HSE06 on r²SCAN geometries run on non-crystalline In–Ga–Zn oxide with [In]:[Ga]:[Zn] = 3:2:1, O atom (bonded to 1 In, 1 Ga and 1 Zn at 1.82 to 2.23 Å), defect-free quenched configuration #7 (remark: such values missed their lab check; a learned potential made the glass) finished: ¹⁷O quadrupole coupling C_Q (eQV_zz/h) = -3.71 MHz
r2SCAN run on non-crystalline In–Ga–Zn oxide with [In]:[Ga]:[Zn] = 1:4:1, O atom (bonded to 3 Ga and 1 Zn; 2.84 Å from the defect) at interstitial H (charge +1; as a hydroxyl; nearest metals Zn at 2.5 Å, Ga at 2.6 Å, In at 2.6 Å, Ga at 2.8 Å and Ga at 2.8 Å) (remark: not checked against measurements; a learned potential made the glass; includes a lasting rearrangement of the glass; without the cell's charged background, about 0.2 eV higher per unit of positive charge; with the core hole its sign may differ) finished: initial-state oxygen 1s core-electron binding energy minus its mean value in the film without defects = 0.33 eV, initial-state ΔBE(O 1s) vs. the same atom without the defect = 0.01 eV
r2SCAN run on amorphous indium gallium oxide with an atomic In:Ga ratio of 1:1, O atom (bonded to 1 In and 2 Ga; 3.30 Å from the defect) at an O vacancy (charge +2; the missing O was bonded to 2 In and 1 Ga; nearest metals In at 2.1 Å, In at 2.7 Å, Ga at 3.0 Å, Ga at 3.0 Å and Ga at 3.2 Å) (remark: not checked against measurements; a learned potential made the glass; includes a lasting rearrangement of the glass; without the cell's charged background, about 0.2 eV higher per unit of positive charge; with the core hole its sign may differ) finished: initial-state oxygen 1s core-electron binding energy minus its mean value in the film without defects = 0.28 eV, initial-state ΔBE(O 1s) vs. the same atom without the defect = 0.21 eV
r²SCAN+rVV10 run on bare AlN(11-20), reaction GaCl3(g) → GaCl2* + Cl* (dissociative adsorption; GaCl2 goes to the Al atom and Cl to the N atom) at two bonded surface atoms (bare Al and bare N), calculated in a cell of 1.07 square nanometers (remark: its k-points omit Γ, so the gap may be too wide) finished: theoretical pre-reaction bandgap of the thin slab with surface states included = 4.03 eV, theoretical E_LUMO − E_HOMO of the thin slab in the TS configuration (surface states counted) = 0.36 eV